Computed values

[r2SCAN+rVV10] α-strontium cyanamide [Pnma]: pressure derivative of the average refractive index (dn/dP) = 7.69 10⁻³ per GPa, maximum stress-optic constant C = 50.2 per TPa, maximum acousto-optic figure of merit M2 for longitudinal waves = 9.40 10⁻¹⁵ s³/kg, largest Brillouin scattering figure of merit n⁷p²/ρv = 378.4 10⁻⁹ m² s/kg
[r2SCAN+rVV10] Cs₂(NO₃)Br [Pnma]: pressure derivative of the average refractive index (dn/dP) = 32.74 10⁻³ per GPa, maximum acousto-optic figure of merit M2 for longitudinal waves = 36.47 10⁻¹⁵ s³/kg, largest Brillouin scattering figure of merit n⁷p²/ρv = 300.3 10⁻⁹ m² s/kg
[r2SCAN+rVV10] Zr(TeO₃)₂ [Pa3̄]: pressure derivative of the average refractive index (dn/dP) = 24.48 10⁻³ per GPa, maximum stress-optic constant C = 15.2 per TPa, maximum acousto-optic figure of merit M2 for longitudinal waves = 26.45 10⁻¹⁵ s³/kg, largest Brillouin scattering figure of merit n⁷p²/ρv = 641.1 10⁻⁹ m² s/kg
[r2SCAN+rVV10] Rb2TlP7 [Cc]: pressure derivative of the average refractive index (dn/dP) = 132.79 10⁻³ per GPa, maximum stress-optic constant C = 153 per TPa, maximum acousto-optic figure of merit M2 for longitudinal waves = 508.67 10⁻¹⁵ s³/kg, largest Brillouin scattering figure of merit n⁷p²/ρv = 4307.7 10⁻⁹ m² s/kg
[r2SCAN+rVV10] tetragonal zircon BiVO4 [I41/amd]: pressure derivative of the average refractive index (dn/dP) = 5.36 10⁻³ per GPa, maximum stress-optic constant C = 42.33 per TPa, maximum acousto-optic figure of merit M2 for longitudinal waves = 9.03 10⁻¹⁵ s³/kg, largest Brillouin scattering figure of merit n⁷p²/ρv = 448 10⁻⁹ m² s/kg
[GGA-PBEsol] willemite (zinc silicate): pressure derivative of the average refractive index (dn/dP) = -0.78 10⁻³ per GPa, maximum stress-optic constant C = 8.73 per TPa, maximum acousto-optic figure of merit M2 for longitudinal waves = 0.59 10⁻¹⁵ s³/kg, largest Brillouin scattering figure of merit n⁷p²/ρv = 1.8 10⁻⁹ m² s/kg
[r²SCAN] sodium tetrachlorobismuthate (NaBiCl₄) [P2₁/c]: pressure derivative of the average refractive index (dn/dP) = 29.35 10⁻³ per GPa, maximum stress-optic constant C = 55.74 per TPa, maximum acousto-optic figure of merit M2 for longitudinal waves = 41.90 10⁻¹⁵ s³/kg, largest Brillouin scattering figure of merit n⁷p²/ρv = 425.8 10⁻⁹ m² s/kg
[r²SCAN] neodymium aluminate perovskite [R3̄c]: pressure derivative of the average refractive index (dn/dP) = 0.43 10⁻³ per GPa, maximum stress-optic constant C = 9.50 per TPa, maximum acousto-optic figure of merit M2 for longitudinal waves = 0.90 10⁻¹⁵ s³/kg, largest Brillouin scattering figure of merit n⁷p²/ρv = 91.7 10⁻⁹ m² s/kg